Calculated properties

| Formula | Symmetry | Case | Functional | Remark | Result |
|---|---|---|---|---|---|
| W4TaTi3(100) | Cmm2 | 6.3 Å thick film | HSE06 hybrid DFT | - | WF 3.8 eV |
| ordered W0.625Mo0.375(110) | P4/mmm | 4.4 Å thick film | DFT (PBEsol) | doubtful | DOS within ~0.2 eV of EF 0.851 states/eV per atom |
| ε-FeSi-type nickel monosilicide | - | substitutional tin on the silicon site, with 12.5% tin | r2SCAN+rVV10 | - | DOS within ~0.4 eV of EF 0.342 states/eV per atom |
| scandium(III) sulfide (Sc2S3) | C2/c | (010) facet, 16.3 Å thick film | N12 | - | ionisation energy 5.5 eV |
| HgZnSSe | Pm | (010) surface, 18.1 Å film | DFT (PBEsol) | - | ionisation energy 5.5 eV |
| Ga9Cu2Sc3 | Immm | - | DFT (PBEsol) | - | DOS within ~0.4 eV of EF 0.339 states/eV per atom; Voigt–Reuss–Hill shear modulus 49.01 GPa; Young's modulus (Voigt–Reuss–Hill average) 125.2 GPa; Poisson's ratio (Voigt–Reuss–Hill average) 0.278 |
| Al2Sr3Ge2(010) | Immm | 12.0 Å thick film | optB88-vdW | - | DOS within ~0.2 eV of EF 0.394 states/eV per atom |
| CuRu4Nb3 | I4/mmm | - | HSE06 hybrid DFT | - | theoretical bandgap energy 0.0 eV |